Simulation summary

Q: What does harmonic transition-state theory on r2SCAN+rVV10//rev-vdW-DF2 give for the reaction O2* → 2 O* on Ru(0001) precovered with 5.9 CO per nm² (1.02 nm² cell) (remark: the same calculation in rev-vdW-DF2 missed its lab check on clean surfaces' barriers; an adsorbed state may be short-lived; no saddle, as the path falls straight to the products)?
A: The log10 of the forward rate constant in s⁻¹ at 200 °C is 12.1, the log10 of the forward rate constant in s⁻¹ at 300 °C is 12.2 and the log10 of the forward rate constant in s⁻¹ at 400 °C is 12.3.